## rhombohedral ordered AlP0.5As0.5 in R-3m, no. 166, neutral aluminum vacancy, 52-atom cell, from the pure elements
GGA-PBE results
remark: doubtful
defect formation energy: 1.43 eV

## Sr2MnO4 in I4/mmm, neutral Sr vacancy, 28-atom cell, from the pure elements
WC results
remark: doubtful: it includes the strain energy of another functional's geometry
defect formation energy: 8.30 eV

## tetragonal HfSiS in P4/nmm, no. 129, neutral sulfur vacancy, under -1% of biaxial strain in the (001) plane, 24-atom cell, from the pure elements
MACE-MPA-0 (machine-learned potential) results
defect formation energy: 3.52 eV

## rhombohedral ordered Ge0.5Si2.5N4 in R-3m, no. 166, neutral nitrogen vacancy (next to 1 Ge and 3 Si), 28-atom cell, from the pure elements
GGA-PBE results
defect formation energy: 3.96 eV

## tetragonal Al3PAs2 in I-4m2, no. 119, neutral native aluminum interstitial, 30-atom cell, from the pure elements
GGA-PBE results
defect formation energy: 3.56 eV

## WZ AlAs, neutral antisite arsenic on the aluminum sublattice, 36-atom cell, Al-rich
r2SCAN meta-GGA results
remark: doubtful: it includes the strain energy of another functional's geometry
defect formation energy: 3.98 eV

## rhombohedral Ti2CN in R-3m, no. 166, neutral interstitial oxygen, 28-atom cell, from the pure elements
MACE-MPA-0 (machine-learned potential) results
defect formation energy: 1.45 eV

## MnFe3 in Pm-3m, neutral C interstitial, 32-atom cell, Fe-rich
GGA-PBEsol results
remark: doubtful
defect formation energy: 0.12 eV